{"compound": "trigonal ordered Zr1.5Ti0.5InC", "space_group": "P3m1, no. 156", "method": "r²SCAN", "atomic volume [Å³ per atom]": 17.6}
{"compound": "tetragonal Ba3SnHf2O9", "space_group": "P4/mmm, no. 123", "system": "at 1.5 gigapascals", "method": "r²SCAN", "remark": "doubtful: two programs disagree under PBEsol", "harmonic mean of the directional hole effective masses [m0]": 1.347}
{"compound": "bcc argon", "method": "rMS-RPBEl", "CBM effective mass [m0]": 0.63, "measured": "Ar (solid, Fm-3m): electron mass = 0.45 m_e (from Wannier series of CH3I impurity, impurity exciton spectra)"}
{"compound": "tetragonal CuBiTe2", "space_group": "I-42d, no. 122", "method": "HSE06", "calculated lowest direct band-gap energy E_dir [eV]": 0.877}
{"compound": "CsCl-type InLa", "space_group": "Pm-3m, no. 221", "method": "rVV10", "bulk modulus [GPa]": 51}
{"compound": "cubic Ni4CuIn", "space_group": "F-43m, no. 216", "method": "MACE-MPA-0 (machine-learned potential)", "polycrystalline longitudinal elastic wave velocity v_l [km/s]": 4.941, "v_t (polycrystal) [km/s]": 2.420, "elastic-constant Debye temperature T_D [K]": 346.4}
{"compound": "monoclinic ordered Zr3Mo0.5W0.5N6", "space_group": "Cm, no. 8", "system": "+0.5% [010] uniaxial strain", "method": "PBEsol", "atomic volume [Å³ per atom]": 12.2}
{"compound": "tetragonal NbMoGa6", "space_group": "P4/mmm, no. 123", "system": "lattice fixed to that of NbMoAl6", "method": "OFR2", "average DOS within approximately ±0.2 eV of the Fermi level [states/eV per atom]": 0.250, "spin polarization P close to the Fermi level [%]": 55.03, "maximum local spin moment [Bohr magnetons]": 0.714}